* Ni<sub>7</sub>Si<sub>4</sub> [#187]: DFT-PBE (remark: doubtful: the average over energy may be far from the value at the Fermi level itself, and can even change the other way) density of states within about 0.4 eV of the Fermi level 0.504 states/eV per atom
* Ni<sub>8</sub>Ag<sub>2</sub>Cu<sub>2</sub>SnSb<sub>3</sub> [#139]: DFT-PBEsol density of states within about 0.4 eV of the Fermi level 0.543 states/eV per atom